First-principles data

DD-PBE0 on HSE06 geometries predicts that the Sr-Sr pair (Sr_Hf–Sr_Hf) in ordered Hf0.5Zr0.5O2 (Pc) (polar orthorhombic phase, Hf and Zr in alternate (001) planes, charge -1, spin 1/2, about C1 symmetry, nucleus: Zr with 7 O at 2.02 to 2.29 Å, 3.99 Å from the atom with the most spin) (remark: this charge is never the stable one; the isotropic part is numerically unsure by about 3 MHz; the isotropic part lacks core polarization) has a ⁹¹Zr isotropic hyperfine coupling constant of -19.5 MHz. DD-PBE0 on HSE06 geometries gives the Al-N pair (Al_Zr–N_O) in monoclinic ZrO2 (charge +3, spin 1/2, on the O site with 3 Zr at a mean 2.09 Å, about C1 symmetry, nucleus: Zr with 7 O at 2.07 to 2.31 Å, 3.23 Å from the atom with the most spin) (remark: the isotropic part is numerically unsure by about 3 MHz; the isotropic part lacks core polarization) a ⁹¹Zr isotropic hyperfine coupling constant of -19.9 MHz.